As6Ge5O25 (11-20) (space group R-3, rhombohedral) by r2SCAN+rVV10 → semi-local DFT ionization potential (IP) 10.40 eV, electron affinity E_ea calculated with a semilocal XC functional 6.78 eV
CN2SrZr2 (space group P-3m1, trigonal) by DFT (r2SCAN) → B_0 181 GPa
CuBe (space group Pm-3m) by DFT (r2SCAN) → calculated band gap E_g 0.00 eV
H3Ru22 (space group P21/m, monoclinic) by DFT (r2SCAN) → enthalpy of formation 0.07 eV per atom
LiO4Re (space group C2/m, monoclinic) by DFT (r2SCAN) → density 5.22 g cm⁻³, decomposition energy ΔE_d (compound minus competing phases) 11 meV per atom, cohesive energy E_c 5.40 eV per atom; vs expt.: LiO4Re (phase not stated): density = 4.61 g/cm³
Ag11Mo(PO4)4 (space group I-4) by DFT (r2SCAN) → enthalpy of formation -1.20 eV per atom
Si by DFT (r2SCAN) → enthalpy of formation 0.00 eV per atom
O3Ti2 (10-1) (space group C2/c, monoclinic), on: cation by r2SCAN+U → cation-site CO adsorption energy -0.81 eV, cation-site H2O adsorption energy -1.10 eV, CO adsorption energy minus H2O adsorption energy on a metal/metalloid cation 0.28 eV
N6Re3Sc (space group P6322, hexagonal), He in an interstitial position by DFT (r2SCAN) → He binding energy (one added atom) -0.82 eV, relaxation volume of one He interstitial 2.8 Å3, change in total magnetic moment of the cell on adding one He atom 0.00 μ_B
Cu4MnNi15 (space group P-1, triclinic) by DFT (r2SCAN) → volume per atom 10.8 A^3/atom
CsSb3Th2 (space group P-3m1, trigonal) by DFT (r2SCAN) → density 6.76 g cm⁻³, decomposition energy ΔE_d (compound minus competing phases) 11 meV per atom, cohesive energy E_c 4.34 eV per atom
AsCuO4Zn (space group R3, rhombohedral) by hybrid DFT (HSE06) → enthalpy of formation -1.20 eV per atom
AlB4Fe3 (space group Pmmm, orthorhombic) by DFT (r2SCAN) → rigidity modulus 133 GPa, E-modulus 325 GPa
WCoSi (space group Ama2), (102) surface, no spin by DFT (r2SCAN) → specific surface energy 3.10 J m-2
CaIn2Na4PbS7Se (space group Pm, monoclinic), neutral vacant In site, In-rich regime by DFT (r2SCAN) → defect formation enthalpy ΔH_f 3.77 eV
Ge9N10 (space group P63/m) by hybrid DFT (HSE06) → calculated band gap E_g 3.16 eV
InZr4N5 (space group R-3m) by DFT (r2SCAN) → B_0 143 GPa
Li5Zn2N3 (space group R-3m) by hybrid DFT (HSE06) → calculated band gap E_g 1.64 eV
Pd4Sb (space group C2/m), (110) surface by DFT (r2SCAN) → specific surface energy 1.24 J m-2
Ir2SnSb4Te (space group Pnnm), (110) surface by DFT (r2SCAN) (remark: may be polar) → specific surface energy 1.06 J m-2
Ce3O8Pd2 (space group I4/mmm, tetragonal) by DFT (r2SCAN) → volume per atom 13.2 A^3/atom
AsCs2In2Sb2 (space group P21/c, monoclinic) by r2SCAN+rVV10 → density 5.27 g cm⁻³, decomposition energy ΔE_d (compound minus competing phases) -21 meV per atom, cohesive energy E_c 2.77 eV per atom
W7Mo (space group R-3m), (0001) surface by DFT (r2SCAN) → work function φ 4.12 eV
Cu7Nb3O18Ta2V (010) (space group C2/m, monoclinic) by DFT (r2SCAN) → specific surface energy 0.76 J m-2
ZnGa6Ge2S14 (space group C2) by hybrid DFT (HSE06) → calculated smallest direct gap 2.87 eV, calculated band-gap energy (incl. SOC) 2.84 eV
Al4BiSb3 (110) (space group I-42m, tetragonal) by r2SCAN+rVV10 → specific surface energy 0.71 J m-2
GeLaRbS3Se (space group P21, monoclinic) by hybrid DFT (HSE06) → calculated band gap E_g 3.37 eV
MnO8Sn3 (space group Cmmm, orthorhombic) by r2SCAN+rVV10 → rigidity modulus 104 GPa, E-modulus 269 GPa
MnP-type FeP (011) (space group Pnma, orthorhombic) by RPBE → adsorption energy of atomic hydrogen at the GGA-RPBE level -0.15 eV
AcKO4Si (101) (space group Pnma, orthorhombic) by DFT (r2SCAN) → specific surface energy 0.85 J m-2
Ge2Na2O5 (space group Pbca, orthorhombic) by DFT (r2SCAN) → net magnetization 0.00 Bohr magnetons per atom
InS2Tl (space group R-3m, rhombohedral) by hybrid DFT (HSE06) → HSE06 hole complexity factor 3.9, smallest eigenvalue of the HSE06 hole effective mass tensor 0.14 m0, HSE06 hole effective mass along the heaviest direction 1.84 m0, smallest HSE06 direct gap between the top two valence bands near the band edge 1.04 eV, assured HSE06 complexity factor for holes 3.9, assured HSE06 hole DOS effective mass 0.88 m0